{"compound": "Ba-substituted polar orthorhombic HfO2 with Ba on 3.12% of cation sites and 1.56% of the O sites vacant to compensate it", "system": "(001) film with εxx = εyy = +2% in the film plane, one Hf31BaO63 SQS supercell, homogeneous reversal via space group Pbcm, O atoms traversing the cation planes", "method": "HSE06 on r²SCAN+rVV10 geometries", "calculated band gap (at the transition state) [eV]": 4.76}
{"compound": "wurtzite GaN with In on 33.3% of the cation sites", "system": "(0001) film at 0% biaxial strain, one quasi-random Ga32In16N48 cell, uniform polarization reversal through the layered hexagonal structure", "method": "HSE06 on r²SCAN+rVV10 geometries", "calculated band gap (at the transition state) [eV]": 2.41}
{"compound": "wurtzite AlN with Zn on 16.7% of the cation sites and Si on 16.7% of the cation sites", "system": "(0001) film at +1% biaxial strain, one quasi-random Al32Zn8Si8N48 cell", "method": "r2SCAN meta-GGA", "remark": "the same calculation in HSE06 missed its lab check", "calculated band gap (counting any defect levels) [eV]": 3.06}
{"compound": "t-phase ZrO2 (P42/nmc) doped with 12.5% La (cation-site basis) and 6.25% F (anion-site basis)", "system": "σ = 0, single SQS configuration, Zr28La4O60F4", "method": "DFT-LDA", "remark": "not checked against measurements; the tetragonal cell is distorted, and is tetragonal only on average", "calculated band gap (counting any defect levels) [eV]": 3.92}
{"compound": "(21-30)-oriented 180° domain wall in ZnO with the wurtzite structure", "system": "an IDB* broken by a kink at every 2.5 cells, which steps forward by shifting these kinks along, with both directions across the polar axis strained by +5%", "method": "HSE06 on r²SCAN+rVV10 geometries", "remark": "not checked against measurements; small changes of the gap are unreliable", "calculated band gap (of a single domain, on the supercell's k-mesh) [eV]": 2.49, "calculated band gap (with the walls, on the supercell's k-mesh) [eV]": 2.49, "valence band edge relative to a single domain's [eV]": 0.01, "conduction band edge relative to a single domain's [eV]": 0.00}
{"compound": "Ruddlesden-Popper phase Sr2TiO4", "system": "coherently strained (001) film, biaxial ε∥ = -1%, I4/mmm symmetry", "method": "DD-PBE0 on r²SCAN+rVV10 geometries", "remark": "not checked against measurements", "calculated band gap [eV]": 3.88}
{"compound": "tetragonal (P42/nmc) ZrO2 with Sm on 12.5% of the cation sites and compensating vacancies on 3.12% of the O sites", "system": "stress-free, one quasi-random Zr28Sm4O62 cell", "method": "HSE06 hybrid DFT", "remark": "not checked against measurements; the tetragonal cell is distorted, and is tetragonal only on average; 4f levels left out", "calculated band gap (counting any defect levels) [eV]": 5.55}
{"compound": "Sr-substituted polar orthorhombic Hf0.5Zr0.5O2 with Sr on 9.38% of cation sites and 4.69% of the O sites vacant to compensate it", "system": "σ = 0, single SQS configuration, Zr15Hf14Sr3O61", "method": "HSE06 hybrid DFT", "remark": "not checked against measurements", "calculated band gap (counting any defect levels) [eV]": 5.22}
{"compound": "La-doped tetragonal (P42/nmc) HfO2 with La on 18.8% of cation sites and compensating vacancies on 4.69% of O sites", "system": "σ = 0, single SQS configuration, Hf26La6O61", "method": "HSE06 on r²SCAN+rVV10 geometries", "remark": "not checked against measurements; the tetragonal cell is distorted, and is tetragonal only on average", "calculated band gap (counting any defect levels) [eV]": 5.53}
{"compound": "Sr-doped tetragonal (P42/nmc) Hf0.5Zr0.5O2 with Sr on 6.25% of cation sites and compensating vacancies on 3.12% of O sites", "system": "σ = 0, single SQS configuration, Hf15Zr15Sr2O62", "method": "HSE06 on r²SCAN+rVV10 geometries", "remark": "not checked against measurements; the tetragonal cell is distorted, and is tetragonal only on average", "calculated band gap (counting any defect levels) [eV]": 5.58}
{"compound": "Gd-doped wurtzite AlN with Gd on 4.17% of cation sites", "system": "σ = 0, single SQS configuration, Al46Gd2N48", "method": "HSE06 on r²SCAN+rVV10 geometries", "remark": "this method missed its lab check; 4f levels left out", "calculated band gap (counting any defect levels) [eV]": 5.29}
{"compound": "Al-substituted polar orthorhombic ZrO2 with Al on 6.25% of cation sites and 1.56% of the O sites vacant to compensate it", "system": "(111) film, +1% biaxial strain, Zr30Al2O63 SQS cell, homogeneous polarization switching with polar and spacer layers interchanged", "method": "HSE06 on r²SCAN+rVV10 geometries", "calculated band gap (at the transition state) [eV]": 5.18}
{"compound": "polar orthorhombic (Pca21) ZrO2 with Y on 6.25% of the cation sites and compensating vacancies on 1.56% of the O sites", "system": "(001) film at -2% biaxial strain, one quasi-random Zr30Y2O63 cell, uniform polarization reversal with the polar and spacer layers swapping roles", "method": "HSE06 on r²SCAN+rVV10 geometries", "calculated band gap (at the transition state) [eV]": 5.08}
{"compound": "Ga-doped wurtzite Al0.75Sc0.25N with Ga on 8.33% of cation sites", "system": "(0001) film, biaxial strain ε = -2%, one quasi-random cation arrangement in an Al32Sc12Ga4N48 cell", "method": "DFT (PBEsol)", "remark": "the same calculation in HSE06 missed its lab check", "calculated band gap (counting any defect levels) [eV]": 3.64}
{"compound": "La-substituted polar orthorhombic ZrO2 with La on 6.25% of cation sites and 1.56% of the O sites vacant to compensate it", "system": "(001) film, biaxial strain ε = +2%, one quasi-random cation arrangement in a Zr30La2O63 cell", "method": "DFT-LDA", "remark": "not checked against measurements", "calculated band gap (counting any defect levels) [eV]": 3.32}
{"compound": "layered hexagonal (held flat) AlN with Hf on 12.5% of the cation sites and compensating vacancies on 4.17% of the cation sites", "system": "stress-free, one quasi-random Al40Hf6N48 cell", "method": "DFT-LDA", "remark": "the same calculation in HSE06 missed its lab check", "calculated band gap (counting any defect levels) [eV]": 2.42}